Computed values

Formula & Symmetry & System & Method & Remark & Cr-C bond length (4 nearest C atoms) [Å] & k_stretch(Cr–C) for the 4 nearest C atoms [eV/Å²] \\
\hline
cubic diamond (C) & - & Cr(C), charge q = 0, 2S = 2 & HSE06 & from a small supercell, whose images affect the defect strongly & 1.77 & 30.0 \\
3C-SiC & No. 216 & Cr(Si), charge state +2 & GGA-PBEsol & from a small supercell, whose images affect the defect strongly & 1.86 & 13.5 \\